DFT results

PBEsol+DMFT run on scandium manganese silicide ScMnSi, (100)-cut slab, thickness t ≈ 8 Å (ordered-cell indices), Fe substitution at the outermost Mn sites finished: largest long-lived d-shell local moment in the paramagnetic state = 1.477 μB, largest instantaneous d-shell magnetic moment = 2.385 μB, effective mass enhancement = 2.821
PBEsol+DMFT run on alpha-dicobalt silicide, aluminum-on-cobalt substitution (AlCo) (site 2 of 2), 1 of 16 replaced finished: largest long-lived d-shell local moment in the paramagnetic state = 0.273 μB, largest instantaneous d-shell magnetic moment = 1.400 μB
PBEsol+DMFT run on iron germanide in Pm-3m finished: largest long-lived d-shell local moment in the paramagnetic state = 0.189 μB, largest instantaneous d-shell magnetic moment = 1.678 μB, effective mass enhancement = 1.373
PBEsol+DMFT run on TiVN in P3m1 finished: largest long-lived d-shell local moment in the paramagnetic state = 0.197 μB, largest instantaneous d-shell magnetic moment = 1.857 μB
PBEsol+DMFT run on calcium lanthanum titanium oxide CaLaTi2O6 in R32 finished: largest long-lived d-shell local moment in the paramagnetic state = 0.211 μB, largest instantaneous d-shell magnetic moment = 1.266 μB
PBEsol+DMFT run on praseodymium iron silicide PrFeSi in P4/nmm, (100) face, 4.0 Å slab finished: largest long-lived d-shell local moment in the paramagnetic state = 0.569 μB, largest instantaneous d-shell magnetic moment = 1.735 μB, effective mass enhancement = 1.551
PBEsol+DMFT run on Fe-Pt-In compound FePt12In3 in P4/mmm finished: largest long-lived d-shell local moment in the paramagnetic state = 2.928 μB, largest instantaneous d-shell magnetic moment = 3.059 μB
PBEsol+DMFT run on ZrNbMn4 in F-43m, neutral Nb vacancy, 24-atom cell finished: largest long-lived d-shell local moment in the paramagnetic state = 1.359 μB, largest instantaneous d-shell magnetic moment = 2.456 μB